| formula | case | functional | remark | upper-limit estimate of log10(k_∞ / s⁻¹) at T = 200 °C | upper-limit estimate of log10(k_∞ / s⁻¹) at T = 300 °C | upper-limit estimate of log10(k_∞ / s⁻¹) at T = 400 °C |
|---|---|---|---|---|---|---|
| gas-phase reaction Si(NMe2)3(OEt) → Si(NMe2)2(OEt) + NMe2 | - | a collision-limit estimate on r2SCAN-D4//PBE0-D3(BJ) | not checked against measurements | -21.1 | -13.8 | -8.7 |
| gas-phase reaction Ga(NMe2)2(OH) → Ga(NMe2)(OH) + NMe2 | - | a collision-limit estimate on ωB97M(2)//PBE0-D3(BJ) | not checked against measurements | -14.3 | -8.4 | -4.3 |
| the gas-phase reaction Ir(thd)(cod) → Ir(thd) + cod | cod: 1,5-cyclooctadiene, thd: 2,2,6,6-tetramethyl-3,5-heptanedionato | a collision-limit estimate on PBE0-D3(BJ) | not checked against measurements | -33.4 | -23.9 | -17.2 |
| gas-phase reaction PbCl4 → PbCl3 + Cl | - | a collision-limit estimate on ωB97M(2)//PBE0-D3(BJ) | not checked against measurements | -10.6 | -5.7 | -2.2 |
| gas-phase reaction AsH2(NEt2) → AsH2 + NEt2 | - | a collision-limit estimate on ωB97M(2)//PBE0-D3(BJ) | not checked against measurements | -6.2 | -1.9 | 1.1 |
| gas-phase reaction AsMe2(OtBu) → AsMe2 + OtBu | - | a collision-limit estimate on ωB97M(2)//PBE0-D3(BJ) | not checked against measurements | -15.3 | -9.3 | -5.0 |
| gas-phase reaction VI3 → VI2 + I | - | a collision-limit estimate on PBE0-D3(BJ) | not checked against measurements | -6.3 | -2.5 | 0.2 |
| gas-phase reaction InBr → In + Br | - | a collision-limit estimate on ωB97M-V//PBE0-D3(BJ) | not checked against measurements; spin-orbit coupling is treated only roughly | -25.7 | -18.7 | -13.8 |
| gas-phase reaction InCl3(PH3) → InCl3 + PH3 | - | a collision-limit estimate on ωB97M-V//PBE0-D3(BJ) | not checked against measurements | 9.7 | 10.9 | 11.8 |
| gas-phase reaction MgCp(NCO) → MgCp + NCO | - | a collision-limit estimate on CCSD(T)//PBE0-D3(BJ) | not checked against measurements | -34.0 | -24.9 | -18.4 |
| the gas-phase reaction SnMe3(OEt) → SnMe3 + OEt | - | a collision-limit estimate on r2SCAN-D4//PBE0-D3(BJ) | not checked against measurements | -15.7 | -9.5 | -5.2 |
| gas-phase reaction PtMe2(cod) → PtMe(cod) + Me | cod: 1,5-cyclooctadiene | a collision-limit estimate on ωB97M-V//PBE0-D3(BJ) | not checked against measurements | -13.7 | -7.9 | -3.9 |
| gas-phase reaction Zr(NMe2)2(OiPr)2 → Zr(NMe2)2(OiPr) + OiPr | - | a collision-limit estimate on PBE0-D3(BJ) | not checked against measurements | -31.8 | -22.7 | -16.4 |
| gas-phase reaction InF3(thf) → InF3 + THF | thf: tetrahydrofuran | a collision-limit estimate on PBE0-D3(BJ) | not checked against measurements | 4.4 | 6.7 | 8.3 |
| gas-phase reaction SnCpCl3 → SnCl3 + Cp | - | a collision-limit estimate on r2SCAN-D4//PBE0-D3(BJ) | not checked against measurements | -1.8 | 2.0 | 4.6 |
| gas-phase reaction Ir(iPr-amd)(chd) → Ir(iPr-amd) + chd | chd: 1,3-cyclohexadiene, iPr-amd: N,N'-diisopropylacetamidinato | a collision-limit estimate on PBE0-D3(BJ) | not checked against measurements | -25.5 | -17.5 | -11.8 |
| gas-phase reaction NbI → Nb + I | - | a collision-limit estimate on ωB97M(2)//PBE0-D3(BJ) | not checked against measurements; spin-orbit coupling is treated only roughly | -19.5 | -13.6 | -9.5 |
| gas-phase reaction Li(acac) → Li + acac | acac: acetylacetonato | a collision-limit estimate on r2SCAN-D4//PBE0-D3(BJ) | not checked against measurements | -34.3 | -25.3 | -18.9 |
| the gas-phase reaction PbI4 → PbI3 + I | - | a collision-limit estimate on ωB97M(2)//PBE0-D3(BJ) | not checked against measurements | 0.4 | 3.5 | 5.6 |
| gas-phase reaction MoF5 → MoF4 + F | - | a collision-limit estimate on CCSD(T)//PBE0-D3(BJ) | not checked against measurements | -25.3 | -17.9 | -12.7 |
| gas-phase reaction InH2(hmds) → InH2 + hmds | hmds: bis(trimethylsilyl)amido | a collision-limit estimate on ωB97M(2)//PBE0-D3(BJ) | not checked against measurements | -19.7 | -13.0 | -8.2 |
| the gas-phase reaction TeMeF → TeMe + F | - | a collision-limit estimate on ωB97M(2)//PBE0-D3(BJ) | not checked against measurements; spin-orbit coupling is treated only roughly | -22.2 | -15.5 | -10.8 |
| the gas-phase reaction WF4Cl2 → WF4Cl + Cl | - | a collision-limit estimate on ωB97M(2)//PBE0-D3(BJ) | not checked against measurements | -13.4 | -7.9 | -4.1 |
| the gas-phase reaction YEtCl2 → YCl2 + Et | - | a collision-limit estimate on r2SCAN-D4//PBE0-D3(BJ) | not checked against measurements | -9.3 | -4.3 | -0.8 |